RPBE on r²SCAN geometries predicts that Au on Hf's site in amorphous Hf41Si11N48 (mean over sites) (remark: not checked against measurements; a learned potential made the glass; some hops differ from the host atom's; sites were chosen for an easy hop of the host's atom) has a binding energy to a neighboring Hf vacancy (positive = attractive) of -0.45 eV.